First-principles data

Task: estimate the PBEsol result for monoclinic Al$_2$Sr$_3$As$_4$ in C2/c, monoclinic (under 1 GPa) (remark: doubtful).
Answer: total (electronic + ionic) dielectric constant 17.0

Task: estimate the PBEsol result for tetragonal AgLaTe$_2$ in P$\bar{4}$2$_1$m, tetragonal.
Answer: maximum zone-centre phonon frequency ω$_{max}$ of the modelled cell 161.5 cm^-1

Q: What does HSE06 give for hexagonal AlTaB$_4$ in P6/mmm, hexagonal?
A: The bulk modulus B$_0$ is 240 GPa.

Task: estimate the PBEsol result for orthorhombic Al$_4$AgCuIr$_2$ in C222, orthorhombic (remark: without LO-TO splitting).
Answer: maximum zone-center phonon frequency (no LO-TO splitting) 478 cm^-1

Task: estimate the LDA result for CaFCl in R-3m.
Answer: calculated VBM–CBM gap 5.38 eV

Task: estimate the TASK result for orthorhombic PbCd$_2$Se$_2$S$_2$ in Fmm2, orthorhombic.
Answer: CBM effective mass 0.30 m_0

Task: estimate the PBEsol result for orthorhombic Mo$_4$WTa in Cmmm, orthorhombic ((010)-plane biaxial strain: -3%, cell clamped out of plane).
Answer: minimum optical phonon frequency ω$_{min}$ at the Γ point (imaginary modes negative) 153.8 cm^-1

Q: What does HSE06 give for tetragonal ordered LaIn$_{0.5}$Al$_{0.5}$ in P4/mmm, tetragonal?
A: The bulk modulus B$_0$ is 53 GPa.

Task: estimate the MN12-SX result for tetragonal NbLaPb$_2$O$_6$ in I4/m, tetragonal.
Answer: calculated smallest valence-to-conduction band gap at the same k-point 3.112 eV

Q: What does SOGGA11 give for rhombohedral Mo$_3$W$_4$ in R3m, rhombohedral?
A: The average DOS within approximately ±0.2 eV of the Fermi level is 0.524 states/eV per atom.

Task: estimate the MS-PBEl result for Cs2TeN2 in R-3m.
Answer: CBM effective mass 1.69 m_0

Task: estimate the PBEsol result for cubic RuTiWTa in F$\bar{4}$3m, cubic.
Answer: crystallographic density D$_x$ 13.96 g/cm³, mean nearest-neighbor separation 2.707 Å, lattice constant a 6.253 Å and mean bond length between the Ti site and its 8 nearest neighbours 2.707 Å

Task: estimate the PET-OMat-S (machine-learned potential) result for triclinic Cd$_3$ZnMgTe$_5$ in P1, triclinic.
Answer: aggregate shear-wave velocity V$_S$ 1.683 km/s and Debye temperature derived from elastic moduli 172.4 K

Q: What does SCAN give for cubic AlNaRbCsH$_6$ in F$\bar{4}$3m, cubic (-0.5% isotropic strain within the (001) plane)?
A: The strain energy is 0.218 meV atom⁻¹ and the average in-plane stress (σ$_{xx}$ + σ$_{yy}$)/2 (tensile > 0) is -0.251 GPa.

Task: estimate the PBEsol result for rhombohedral RuPdF$_6$ in R$\bar{3}$, rhombohedral.
Answer: ΔH$_f$ -1.47 eV per atom

Q: What does r2SCAN+rVV10 give for BaMgOPo in P63mc?
A: The hole effective mass (harmonic mean over directions) is 0.415 m_0.